Computed values

In3Al2AsSb4 [C2], neutral Al interstitial, 30-atom simulation cell by PBEsol+D3 => calculated widest band gap in the vicinity of the Fermi level 0.298 eV, calculated energy of the lowest unoccupied state relative to the highest occupied state 0.000 eV